| Crystal | System | Method | Remark | Total EI cross section (12 eV) [Å²] | Total EI cross section (15 eV) [Å²] | Total EI cross section (20 eV) [Å²] | Total EI cross section (30 eV) [Å²] | Total EI cross section (50 eV) [Å²] | Total EI cross section (70 eV) [Å²] |
|---|---|---|---|---|---|---|---|---|---|
| gaseous SnMeCl3 | name: trichloro(methyl)tin | binary-encounter-Bethe (BEB) theory on G0W0 levels//ωB97X-D3(BJ) | not checked against measurements | 0.0699 | 2.17 | 6.39 | 12.0 | 16.1 | 16.7 |
| gaseous SiO(OH)2 | name: dihydroxooxosilicon | binary-encounter-Bethe (BEB) theory on G0W0 levels//ωB97X-D3(BJ) | not checked against measurements | 0.0849 | 0.659 | 2.21 | 4.70 | 7.13 | 7.93 |
| gaseous C6F5 | name: pentafluorophenyl radical | binary-encounter-Bethe (BEB) theory on G0W0 levels//ωB97X-D3(BJ) | not checked against measurements | 0.332 | 1.08 | 3.07 | 7.64 | 12.6 | 14.6 |
| gaseous InBr3(NHMe2) | name: tribromo(dimethylamine)indium | binary-encounter-Bethe (BEB) theory on G0W0 levels//ωB97X-D3(BJ) | not checked against measurements | 1.61 | 5.31 | 11.1 | 18.7 | 24.3 | 25.1 |
| gaseous Hf(CF3)(OMe)3 | name: trimethoxo(trifluoromethyl)hafnium | binary-encounter-Bethe (BEB) theory on G0W0 levels//ωB97X-D3(BJ) | not checked against measurements | 0.446 | 2.07 | 6.48 | 13.8 | 20.8 | 23.2 |
| gaseous CH2FI | name: fluoroiodomethane | binary-encounter-Bethe (BEB) theory on G0W0 levels//ωB97X-D3(BJ) | not checked against measurements | 0.722 | 1.99 | 3.87 | 6.53 | 8.52 | 8.86 |
| gaseous ScCl2(OtBu) | name: (tert-butoxo)dichloroscandium | binary-encounter-Bethe (BEB) theory on G0W0 levels//ωB97X-D3(BJ) | not checked against measurements | 0.351 | 3.08 | 8.52 | 16.0 | 22.1 | 23.4 |
| gaseous GeF4(PH3) | name: tetrafluoro(phosphine)germanium | binary-encounter-Bethe (BEB) theory on G0W0 levels//ωB97X-D3(BJ) | not checked against measurements | 0.0112 | 0.274 | 2.21 | 5.94 | 9.66 | 11.0 |